DFT results

Compound & Space group & Case & Theory & Density of electronic states g(E) within roughly 0.2 eV on either side of the Fermi level [states/eV per atom] \\
\hline
BRh$_{2}$ & Pnnm & at 4 GPa & rSCAN & 0.808 \\